Calculated properties

Within PBEsol, a Cu substitutional on Fe (CuFe) (next to 6 Fe, 2 Ni and 4 Pt) in Fe3Pt2Ni3 (space group P4mm, no. 99) (1/12 substitution) is found to have a ΔE_sub of 0.18 eV.